Calculated properties

Crystal  System  Theory  Remark  Rice-Wang change in work of separation per solute atom, solute on the MoSi2 fracture surface (negative if embrittling) [eV]  Areal change in work of separation caused by the solute (negative if embrittling), solute on the MoSi2 fracture surface [J/m2]
interstitial H at the coincidence interface of tetragonal MoSi2(110) with Ru(0001)  one solute atom per 1.24 nm², matched at 7:19 surface cells, rotated by 4.2°, Ru strained by 1.6% and 1.3%  r²SCAN  this method missed its lab check; an idealized interface, with no sites tried inside the Ru; the conductor would break within itself first  -0.53  -0.07